Simulation summary

Within PBE+D3(BJ), Al₂B₄N₅As (P3m1, #156) (at 3 GPa) is found to have a density of states within about 0.4 eV of the Fermi level of 0.161 states/eV per atom.